InBAl4N6 in P3m1 by PBEsol → ΔEf -0.98 eV per atom
HfNb5C3N3 in No. 8 by PET-OMAD-S (machine-learned potential) (remark: without LO-TO splitting) → highest-frequency Γ mode without LO–TO splitting 679 cm-1